Computed values

- BiSbSe₂Te, atomically thin sheet, bilayer, parallel stacking, Se over Te: PET-OMat-S+D3(BJ) (machine-learned potential) binding energy of the two layers 0.358 J/m²
- Bi2S3, sheet, two layers, turned 180°, S over S: PET-OMAD-S+D3(BJ) (machine-learned potential) binding energy of the two layers 0.326 J/m²
- WS₂, atomically thin sheet, 2L, parallel orientation, S eclipsing S: PET-OMAD-S+D3(BJ) (machine-learned potential) binding energy of the two layers 0.620 J/m²
- PtSSe, sheet, two layers, turned 180°, Se over S: PBE+D3(BJ) binding energy of the two layers 0.275 J/m²
- WSeTe, sheet, two layers, turned 180°, Se over a hollow: MACE-MPA-0+D3(BJ) (machine-learned potential) binding energy of the two layers 0.602 J/m²
- WSSe, sheet, two layers, parallel, Se over W: vdW-DF binding energy of the two layers 0.300 J/m²
- InGaS₂, atomically thin sheet, bilayer, one layer rotated by 180°, S directly above Ga: PBE+D3 binding energy of the two layers 0.259 J/m²
- GaSe, atomically thin sheet, bilayer, parallel stacking, Se over Ga: r2SCAN+D3(BJ) binding energy of the two layers 0.253 J/m²